DFT results

At the GGA-PBEsol level, HfMoO4 [Pc] shows a mean distance from the Mo site to its 7 nearest neighbours of 2.073 Å.